Q: What does HSE06 ΔSCF on r2SCAN+rVV10 geometries give for a surface Si atom (bonded to 4 Si, and to Co of the adsorbate; 1.3 Å below the adsorbate-free surface's top heavy atom) beside the adsorbed product of the step Si-H* + CoCp(CO)2 → Si-Co(CO)2* + CpH on 2×1-reconstructed Si(100) slab with both atoms of every dimer singly H-terminated (coverage 0.85 per nm²) (remark: its lab check passed, but had no case like this; the product may have lower forms)?
A: The Si 2p3/2 binding energy (referenced to the vacuum level of the adsorbate-free surface, calibrated to one measured line) is 103.92 eV and the ΔEB(Si 2p3/2) relative to the substrate line is 0.01 eV.